r²SCAN run on W2VGe3Si3 (space group I4mm) finished: density of electronic states g(E) within roughly 0.4 eV on either side of the Fermi level = 0.265 states/eV per atom
GGA-PBEsol run on Ru6WTi3Ta2 (space group Immm) finished: density of electronic states g(E) within roughly 0.4 eV on either side of the Fermi level = 0.709 states/eV per atom, Ta5WRu6–Ti5WRu6 mixing energy (Immm endmembers as reference) = 38.72 meV/atom
LDA run on Ni5CoFe5Mn (space group P4mm), chromium at the iron position (CrFe) (site 4 of 5), with 20% chromium finished: density of electronic states g(E) within roughly 0.4 eV on either side of the Fermi level = 1.169 states/eV per atom, DOS spin polarization near E_F = -6.41 %, total magnetization of the cell = 12.13 Bohr magnetons, highest spin moment of any atom = 2.355 Bohr magnetons
r2SCAN+rVV10 run on InNiCoHf (space group F-43m), iron at the nickel position (FeNi), on 1 of 8 sublattice sites finished: density of electronic states g(E) within roughly 0.4 eV on either side of the Fermi level = 0.338 states/eV per atom, DOS spin polarization near E_F = 33.03 %, total magnetization of the cell = 14.02 Bohr magnetons, highest spin moment of any atom = 1.516 Bohr magnetons
r²SCAN run on Al8Ag4Y (space group C2/m), neutral silver-on-aluminum antisite (AgAl) (12-fold site), 26-atom host supercell finished: density of electronic states g(E) within roughly 0.4 eV on either side of the Fermi level = 0.255 states/eV per atom
HSE06 run on α-Sn (space group Fd-3m), C substituting for Sn, 1 in 32 finished: density of electronic states g(E) within roughly 0.4 eV on either side of the Fermi level = 0.063 states/eV per atom
r²SCAN run on TiCuAg2S4 (space group I-42m) (remark: doubtful: the average over energy may be far from the value at the Fermi level itself, and can even change the other way) finished: density of electronic states g(E) within roughly 0.4 eV on either side of the Fermi level = 0.541 states/eV per atom
GGA-PBEsol run on elpasolite ErNaCs2Cl6, lanthanum at the erbium position (LaEr), on 1 of 4 sublattice sites (remark: doubtful: the cells may be in different spin or electronic states, so their differences needn't come from the stated change) finished: density of electronic states g(E) within roughly 0.4 eV on either side of the Fermi level = 0.310 states/eV per atom
r²SCAN run on Al3Ni2Ti (space group P4/mmm), molybdenum at the titanium position (MoTi), on 1 of 4 sublattice sites finished: density of electronic states g(E) within roughly 0.4 eV on either side of the Fermi level = 0.480 states/eV per atom
HSE06 run on VNb2Si2 (space group P4/mbm), neutral missing niobium atom (Va_Nb), 30-atom host supercell finished: density of electronic states g(E) within roughly 0.4 eV on either side of the Fermi level = 0.392 states/eV per atom
r2SCAN+rVV10 run on VNi2Ga (space group P63/mmc), neutral Ni vacancy, 32-atom cell (remark: doubtful) finished: density of electronic states g(E) within roughly 0.4 eV on either side of the Fermi level = 0.684 states/eV per atom, DOS spin polarization near E_F = 7.33 %, total magnetization of the cell = 0.969 Bohr magnetons, highest spin moment of any atom = 1.715 Bohr magnetons
r²SCAN run on Ca2Ni3GaGe4 (space group P-4m2), neutral Ni vacancy (4-fold site), 30-atom cell finished: density of electronic states g(E) within roughly 0.4 eV on either side of the Fermi level = 0.407 states/eV per atom
r²SCAN run on Ti4SiGeW2C8 (space group Cm) finished: density of electronic states g(E) within roughly 0.4 eV on either side of the Fermi level = 0.290 states/eV per atom, Ti2SiWC4–Ti2GeWC4 mixing energy (P3m1 endmembers as reference) = -1.609 meV/atom
GGA-PBEsol run on NiCo2Ru (space group Pmm2), aluminum at the cobalt position (AlCo) (next to 6 Co, 2 Ni and 4 Ru), on 1 of 16 sublattice sites finished: density of electronic states g(E) within roughly 0.4 eV on either side of the Fermi level = 1.253 states/eV per atom, DOS spin polarization near E_F = -12.66 %, total magnetization of the cell = 25.81 Bohr magnetons, highest spin moment of any atom = 1.607 Bohr magnetons
GGA-PBEsol run on ZrScBa2O6 (space group Fm-3m), carbon at the oxygen position (CO), on 1 of 18 sublattice sites (remark: doubtful: the cell isn't fully relaxed) finished: density of electronic states g(E) within roughly 0.4 eV on either side of the Fermi level = 0.083 states/eV per atom
BEEF-vdW run on CuRhV6 (space group Pm-3), iron at the rhodium position (Fe_Rh), on 1 of 4 sublattice sites finished: density of electronic states g(E) within roughly 0.4 eV on either side of the Fermi level = 1.075 states/eV per atom
HISS run on SnGaAg2Sr (space group Imm2), neutral missing strontium atom (VSr), 25-atom host supercell finished: density of electronic states g(E) within roughly 0.4 eV on either side of the Fermi level = 0.309 states/eV per atom
GGA-PBEsol run on Sr4PSe2 (space group Cmcm) finished: density of electronic states g(E) within roughly 0.4 eV on either side of the Fermi level = 0.481 states/eV per atom
r2SCAN+SOC run on AuY5Se4 (space group I4/m), zirconium at the yttrium position (ZrY) (next to 2 Au and 4 Se), on 1 of 20 sublattice sites finished: density of electronic states g(E) within roughly 0.4 eV on either side of the Fermi level = 0.396 states/eV per atom
r²SCAN run on PtSn2VS8 (space group Cm) finished: density of electronic states g(E) within roughly 0.4 eV on either side of the Fermi level = 0.209 states/eV per atom, DOS spin polarization near E_F = 57.80 %, highest spin moment of any atom = 1.160 Bohr magnetons
GGA-PBEsol run on Nb7TaAsP7 (space group P2), neutral missing niobium atom (VNb) (site 1 of 5), 32-atom host supercell finished: density of electronic states g(E) within roughly 0.4 eV on either side of the Fermi level = 0.424 states/eV per atom
rev-vdW-DF2 run on TiPt6Ga (space group P4/mmm), neutral Ga-on-Pt antisite (next to 2 Ga, 8 Pt and 2 Ti), 32-atom cell finished: density of electronic states g(E) within roughly 0.4 eV on either side of the Fermi level = 0.372 states/eV per atom
LDA run on Sc4Mg5 (space group I4/mmm), indium at the magnesium position (InMg) (next to 8 Mg and 4 Sc), with 20% indium finished: density of electronic states g(E) within roughly 0.4 eV on either side of the Fermi level = 0.922 states/eV per atom
HSE12s run on A15 triniobium aluminide, lithium at the aluminum position (LiAl), with 12.5% lithium finished: density of electronic states g(E) within roughly 0.4 eV on either side of the Fermi level = 1.014 states/eV per atom